Compound, Space group, Case, Functional, Result, measured
Hg3STe2, "Imm2, orthorhombic", "(010)-oriented surface, 13.4 Å film", PBEsol, calculated E_gap 0.15 eV, -
SiO2, "Ibam, orthorhombic", -, HSE06, calculated largest energy gap near the Fermi level 7.581 eV; calculated ε(lowest unoccupied) − ε(highest occupied) 7.581 eV, SiO2 (phase not stated): band gap 9.0 eV (300 K)